Calculated properties

## ordered Hf₀.₅Zr₀.₅O₂ [P1̄], lanthanum atom occupying a hafnium lattice site, an ordered alloy
DD-RSH-CAM results
La dopant offset from the lattice site at q = +1: 0.27 Å